[hybrid DFT (HSE06)] K2AgAs (space group Cmcm): theoretical smallest direct gap = 1.97 eV
[hybrid DFT (HSE06)] InSiTe₃ (space group P3̄1m, trigonal): theoretical smallest direct gap = 1.25 eV
[HSE06+D3] zinc-blende cuprous iodide: theoretical smallest direct gap = 2.74 eV, density ρ = 5.96 g/cm^3, energy above the convex hull of competing phases = -55 meV/atom [experimental value: band gap = 3.06 eV (sphalerite, 298 K), density = 5.62 g/cm³ (marshite, 298 K)]
[r2SCAN+U] Ac2MnPtO6 (space group Fm-3m): theoretical smallest direct gap = 1.87 eV
[hybrid DFT (HSE06)] K2PtP2 (space group Cmcm): theoretical smallest direct gap = 1.37 eV
[hybrid DFT (HSE06)] TaSiCl₈ (space group Pm, monoclinic): theoretical smallest direct gap = 2.31 eV
[hybrid DFT (HSE06)] LaSI (space group R-3m): theoretical smallest direct gap = 3.88 eV
[hybrid DFT (HSE06)] YAgCs₂I₆ (space group Fm3̄m, cubic): theoretical smallest direct gap = 3.69 eV